Simulation summary

Task: estimate the SevenNet-0 (machine-learned potential) result for TiGe2 (P6222).
Answer: lowest zone-center optical phonon frequency (negative if imaginary) 73.53 cm-1

Q: What does DFT-r2SCAN give for Ge<sub>5</sub>C (P2<sub>1</sub>, #4) (+4.5% [010] uniaxial strain)?
A: The lowest zone-center optical phonon frequency (negative if imaginary) is 62.36 cm-1.